Computed values

the (2-1-11) Ta6BCN surface [P312, no. 149] was studied in r²SCAN, where its work function Φ equals 4.49 eV. The (0001) surface of Li2Sc2ThZr4N8 [P-3m1] was studied in r²SCAN, where its work function Φ equals 1.42 eV. the (10-13) CaAu3Cd2 surface [P63/mmc, no. 194] was studied in r²SCAN, where its work function Φ equals 3.82 eV. the (310) Hf5BN4 surface [I4/m, no. 87] was studied in r²SCAN, where its work function Φ equals 2.64 eV.